DFT results

1. Ca(SCN)2 (calcium thiocyanate) (C2/c, #15): r2SCAN+rVV10 density 2.20 g/cm³, energy above competing phases 188 meV/atom, cohesive energy 5.30 eV/atom
2. CaSeO3 (calcium selenite) (P21/m, #11): r2SCAN+rVV10 density 4.10 g/cm³, energy above competing phases 44 meV/atom, cohesive energy 4.73 eV/atom
3. Zn5Al (P63/mmc, #194): r2SCAN density 6.71 g/cm³, energy above competing phases 28 meV/atom, cohesive energy 1.80 eV/atom, states at Fermi level 0.28 per eV per atom
4. Cs4ZrTe3Se (P21/m, #11): r2SCAN+rVV10 density 4.48 g/cm³, energy above competing phases -16 meV/atom, cohesive energy 3.52 eV/atom
5. Lu(H2PO2)3 (R-3, #148): r2SCAN density 3.16 g/cm³, energy above competing phases 52 meV/atom, cohesive energy 4.43 eV/atom
6. HgSiSe3 (I-42d, #122): r2SCAN+rVV10 density 5.83 g/cm³, energy above competing phases 31 meV/atom, cohesive energy 3.11 eV/atom
7. Al4Si4C7 (R-3m, #166): r2SCAN+rVV10 density 3.11 g/cm³, energy above competing phases 75 meV/atom, cohesive energy 6.08 eV/atom
8. BiAlBr6 (P-1, #2): r2SCAN+rVV10 density 4.57 g/cm³, energy above competing phases 1 meV/atom, cohesive energy 2.93 eV/atom
9. K2VMo5S6 (Pm, #6): r2SCAN+rVV10 density 4.65 g/cm³, cohesive energy 4.89 eV/atom, states at Fermi level 0.20 per eV per atom
10. Ti3Ru2Ir (P-3m1, #164): r2SCAN density 10.26 g/cm³, cohesive energy 6.50 eV/atom, states at Fermi level 0.518 per eV per atom
11. BiTe (Fm-3m): r2SCAN+rVV10 density 8.40 g/cm³, energy above competing phases 159 meV/atom, cohesive energy 2.60 eV/atom, states at Fermi level 0.70 per eV per atom; vs experiment: BiTe (tsumoite, P-3m1): density 8.23 g/cm³
12. CaNiGeH (P4/nmm, #129): PBEsol density 4.87 g/cm³, states at Fermi level 0.35 per eV per atom
13. CuS (copper monosulfide) (R3m, #160): PBEsol density 4.88 g/cm³, states at Fermi level 0.29 per eV per atom; vs experiment: CuS (covellite, P63/mmc): density 4.68 g/cm³ (specific gravity)
14. AcBiSe (I4/mmm): r2SCAN density 8.87 g/cm³, energy above competing phases -67 meV/atom, cohesive energy 4.45 eV/atom, states at Fermi level 0.08 per eV per atom
15. HfZrO4 (HZO) (Pc, #7): r2SCAN density 8.20 g/cm³, energy above competing phases 19 meV/atom, cohesive energy 7.66 eV/atom
16. BaMg3S4 (Pm): r2SCAN density 2.62 g/cm³, cohesive energy 4.05 eV/atom
17. ZnTe (P6422): r2SCAN density 6.18 g/cm³, energy above competing phases 161 meV/atom, cohesive energy 2.28 eV/atom; vs experiment: ZnTe (F-43m): density 5.636 g/cm³ (300 K), cohesive energy 2.28 eV per atom (printed per chemical bond, four bonds per atom pair)
18. InAlTe3 (R3m, #160): r2SCAN+rVV10 density 5.38 g/cm³, energy above competing phases 44 meV/atom, cohesive energy 3.21 eV/atom
19. LiBiO2 (P2/c): r2SCAN density 7.03 g/cm³, energy above competing phases -23 meV/atom, cohesive energy 3.99 eV/atom
20. MgZrN2 (R-3m, #166): r2SCAN density 5.20 g/cm³, energy above competing phases 11 meV/atom, cohesive energy 5.84 eV/atom
21. BaGa2Te4 (I422, #97): r2SCAN+rVV10 density 5.37 g/cm³, energy above competing phases 7 meV/atom, cohesive energy 3.54 eV/atom
22. Mg2PtCd (Fm-3m, #225): r2SCAN density 8.46 g/cm³, energy above competing phases 33 meV/atom, cohesive energy 3.07 eV/atom, states at Fermi level 0.28 per eV per atom
23. MgPd2Sn (Cmcm, #63): r2SCAN density 8.37 g/cm³, energy above competing phases 101 meV/atom, cohesive energy 3.86 eV/atom, states at Fermi level 0.27 per eV per atom
24. Hg3In2Se6 (R3, #146): r2SCAN+rVV10 density 6.83 g/cm³, energy above competing phases 22 meV/atom, cohesive energy 2.59 eV/atom